formula; space group; functional; maximum local spin moment [μ_B]
monoclinic Cr2Cs4S5; Cm, monoclinic; r2SCAN; 2.575
rhombohedral B2O7SrTi2; R32, rhombohedral; r2SCAN; 0.917